Calculated properties

Crystal; Space group; Case; Theory; Calculated bandgap energy [eV]
Cd4HfSn3O12; P-1; -; HSE06; 3.07
Sc6Se5S; C2/m; (010) slab, 5.7 Å slab; HSE06; 0.00
CuBiSeTe; R-3m; atomically thin sheet, 1-layer slab; LDA; 0.33
YBiO4; I41/amd; -; r²SCAN+rVV10; 1.54